DFT results

Within HSE06+D3, diboron tetrafluoride (B2F4) (P21/c, #14) is found to have a total magnetic moment per atom of 0.00 μB per atom.